First-principles data

Task: estimate the r2SCAN+U result for Ti2Si2O7 (P-1, No. 2).
Answer: net spin moment 0.00 μB/atom

Task: estimate the r2SCAN result for LaSnGe (Cmcm, No. 63).
Answer: net spin moment 0.00 μB/atom

Q: What does r2SCAN give for FeRh3Al4 (P4/mmm) (remark: the magnetic order is undecided)?
A: The net spin moment is 0.07 μB/atom.

Task: estimate the r2SCAN+rVV10 result for In6Ga6O15(AsO4)2 (P321, No. 150).
Answer: net spin moment 0.00 μB/atom

Q: What does HSE06 give for ordered Li3Sb0.5As0.5 (I41/amd, No. 141)?
A: The net spin moment is 0.00 μB/atom.

Q: What does r2SCAN+rVV10 give for Ga3PSe3 (Cmc21)?
A: The net spin moment is 0.00 μB/atom.

Q: What does HSE06 give for YWN3 (Pnma, No. 62)?
A: The net spin moment is 0.00 μB/atom.

Task: estimate the r2SCAN result for Cs2K2MgIn2As4 (Pccm, No. 49).
Answer: net spin moment 0.00 μB/atom

Task: estimate the r2SCAN result for manganese mononitride (MnN) (P4/mmm, No. 123).
Answer: net spin moment 0.06 μB/atom

Task: estimate the r2SCAN+rVV10 result for CsCuSnS3 (P2221).
Answer: net spin moment 0.00 μB/atom

Task: estimate the r2SCAN+rVV10 result for AuRh2S4 (P-3m1).
Answer: net spin moment 0.00 μB/atom

Q: What does r2SCAN give for SrPdSnSe2S2 (P4/nbm, No. 125)?
A: The net spin moment is 0.00 μB/atom.

Task: estimate the r2SCAN result for Ni3Pb2Si (P63/mmc, No. 194).
Answer: net spin moment 0.00 μB/atom

Q: What does r2SCAN give for Ni3Hg2Al2 (I4/mmm)?
A: The net spin moment is 0.00 μB/atom.

Q: What does r2SCAN give for Zn2Ti3O8 (Pc, No. 7)?
A: The net spin moment is 0.00 μB/atom.

Task: estimate the r2SCAN+D4 result for Lu2YC (P3m1) (remark: the magnetic order is undecided).
Answer: net spin moment 0.00 μB/atom

Task: estimate the r2SCAN result for NaHf2N3 (I4/mmm, No. 139).
Answer: net spin moment 0.00 μB/atom

Task: estimate the OFR2 result for HfTiRuIr (Cmcm, No. 63).
Answer: net spin moment 0.00 μB/atom

Q: What does r2SCAN+rVV10 give for Ag2Nb2MoO8F2 (Aem2, No. 39)?
A: The net spin moment is 0.00 μB/atom.

Q: What does HSE06+D3 give for orthorhombic perovskite cadmium titanium oxide (Pnma, No. 62)?
A: The net spin moment is 0.00 μB/atom.

Task: estimate the r2SCAN result for Li3Co4Al5 (P4/mmm, No. 123) (remark: the magnetic order is undecided).
Answer: net spin moment 0.00 μB/atom

Q: What does PBEsol give for ordered Cs0.5Rb0.5Sc3Hf2N6 (P2/m, No. 10)?
A: The net spin moment is 0.00 μB/atom.

Q: What does r2SCAN give for W24Mo3TcGeAs (P4mm)?
A: The net spin moment is 0.00 μB/atom.

Task: estimate the rev-vdW-DF2 result for BaThS4 (P21, No. 4).
Answer: net spin moment 0.00 μB/atom